Calculated properties

L12 Fe3Pt (Pm-3m) was studied in LDA (remark: doubtful: it includes the strain energy of another functional's geometry), where its ΔH$_f$ equals 0.0 eV/atom.

Within LDA, orthorhombic NaK$_3$ZrSe$_2$S$_2$ (Cmm2) is found to have a ΔH$_f$ of -1.2 eV/atom.

Within PBEsol, LuSiO (R-3m) is found to have a ΔH$_f$ of -2.2 eV/atom.

Within r2SCAN, tetragonal ordered Mg$_{0.5}$Zn$_{1.5}$La (P4/mmm) is found to have a ΔH$_f$ of -0.2 eV/atom.

KAsHf2O6 (Amm2) was studied in r2SCAN+rVV10 (remark: doubtful: it includes the strain energy of another functional's geometry), where its ΔH$_f$ equals -2.9 eV/atom.

Within SevenNet-l3i5 (machine-learned potential), hexagonal Cd$_2$CoSn (P6$_3$/mmc) is found to have a ΔH$_f$ of 0.1 eV/atom.

Within SCAN, HfBi2Sb (Cmc21) (remark: doubtful: it includes the strain energy of another functional's geometry) is found to have a ΔH$_f$ of -0.1 eV/atom.

Within PET-MAD-S 1.6 (machine-learned potential), KLaI4 (P4/mmm) is found to have a ΔH$_f$ of -1.9 eV/atom.

Within optPBE-vdW, CsLiAg4Bi2 (P3m1) (remark: doubtful: it includes the strain energy of another functional's geometry) is found to have a ΔH$_f$ of -0.1 eV/atom.

Within mBEEF, cubic Ba$_2$IrPtO$_6$ (Fm$\bar{3}$m) is found to have a ΔH$_f$ of -1.5 eV/atom.

Within RPA@PBEsol, tetragonal Mn$_2$Ag (I4/mmm) (remark: not the ground state; doubtful: it includes the strain energy of another functional's geometry) is found to have a ΔH$_f$ of 0.2 eV/atom.

In2MnSn2S6 (C2/m) was studied in MACE-MPA-0 (machine-learned potential), where its ΔH$_f$ equals -0.5 eV/atom.

Ga2NP (Pmn21) was studied in SOGGA11, where its ΔH$_f$ equals -0.1 eV/atom.

tetragonal Ta$_2$P (I4/mcm) was studied in SCAN (remark: doubtful: it includes the strain energy of another functional's geometry), where its ΔH$_f$ equals -0.6 eV/atom.

NiPtAgCuRu4 (Pmm2) was studied in SOGGA, where its ΔH$_f$ equals 0.4 eV/atom.

cubic Au$_3$Si (Pm$\bar{3}$m) was studied in MACE-MPA-0 (machine-learned potential), where its ΔH$_f$ equals 0.2 eV/atom.

orthorhombic Li$_2$SrPH (Cmcm) was studied in r2SCAN, where its ΔH$_f$ equals -0.9 eV/atom.

Co2PdGeSi2 (P4/mmm) was studied in PBEsol, where its ΔH$_f$ equals -0.3 eV/atom.

cubic BaCu$_3$O$_4$ (Pm$\bar{3}$n) was studied in BEEF-vdW (remark: doubtful: it includes the strain energy of another functional's geometry), where its ΔH$_f$ equals -1.0 eV/atom.

Zn2TiTe4 (I-42m) was studied in PBEsol, where its ΔH$_f$ equals -0.3 eV/atom.

Within PBEsol, monoclinic Sn$_2$Pb$_2$HgS$_5$ (Cm) is found to have a ΔH$_f$ of -0.4 eV/atom.

Within PET-OMat-S (machine-learned potential), tetragonal AuAlS$_2$ (P4$_2$/m) is found to have a ΔH$_f$ of -0.7 eV/atom.

cubic Zn$_2$SiSe$_4$ (Fd$\bar{3}$m) was studied in optPBE-vdW, where its ΔH$_f$ equals -0.3 eV/atom.

monoclinic CrZn$_6$Ga$_6$ (C2/m) was studied in MACE-MPA-0 (machine-learned potential), where its ΔH$_f$ equals 0.0 eV/atom.